## orthorhombic AcTe₃ in Cmcm
rev-vdW-DF2 results
total magnetic moment per atom: 0.0 μB/atom

## Zn4Sn3MoP16O48 in P1
PBE0 results
remark: the magnetic order is undecided
total magnetic moment per atom: 0.1 μB/atom

## monoclinic AlC₄N₂H₄Br₃ in C2/c
r2SCAN+D4 results
total magnetic moment per atom: 0.0 μB/atom

## rhombohedral NbHf₄N₅ in R-3m
r²SCAN results
total magnetic moment per atom: 0.0 μB/atom